Computed values

Formula  Case  Functional  Remark  Adsorption energy for molecular (undissociated) adsorption, negative if favorable [eV]
amorphous SiO<sub>2</sub> surface bearing 4.1 OH groups per nm²  tetrakis(dimethylamido)hafnium adsorbed on a full inhibitor layer of trimethoxy(propyl)silane (bound by Si(nPr)(OMe)3 + H* → SiC5H13O2* + CH4O; 2.8 per nm²), less one molecule per cell,, 1.45 nm² cell  ωB97M-V//r²SCAN+rVV10  not checked against measurements; one patch of a glass that a learned potential made; the slab has a lower form  -0.98